Within r2SCAN, Os incorporated on the Sc sublattice in cubic ScAl3 (space group Pm-3m) (remark: not checked against measurements) is found to have an Os impurity formation energy, referenced to bulk Os and bulk Sc of 2.36 eV.